rSCAN run on V2MoNi in P4/mmm finished: calculated Eg = 0.00 eV
HSE06@PBE run on monoclinic ordered Ga0.5Al0.5N in Cm, no. 8, under biaxial strain of -2.4% in the (001) plane, other dimensions fixed finished: calculated Eg = 4.66 eV